Simulation summary

## trigonal In2Ga2PSb3 (P3m1), -1.6% uniaxial strain along [0001]
PET-OMAD-S (machine-learned potential) results
volume: 29.1 Å³/atom

## tetragonal Ga5P3Sb2 (I-4m2)
r²SCAN+D4 results
volume: 23.1 Å³/atom